Simulation summary

## O vacancy near the interface of SiO₂ on polar 4H-SiC surfaces, 3.1 Å into the amorphous SiO2 from interface 1, the Si face, (0001), of 4H-SiC against SiO2, total charge 0, reaction: Si-Si + a free H atom → Si• + H-Si, or a bridge of H
r²SCAN results
remark: one path at one site in one model; the reactants have a lower arrangement; only H's modes are counted, with one too many at the saddle; not checked against measurements
ZPE correction to Ea,fwd with ordinary hydrogen (protium): 0.077 eV
zero-point energy of the transition state minus that of the reactant state, with deuterium: 0.055 eV
ZPVE correction to the reverse reaction barrier with H: -0.085 eV
ΔZPE of the reverse barrier with deuterium: -0.060 eV
zero-point vibrational energy (ZPVE) correction to the energy of reaction, with H: 0.163 eV
zero-point vibrational energy (ZPVE) correction to the energy of reaction, deuterium case: 0.115 eV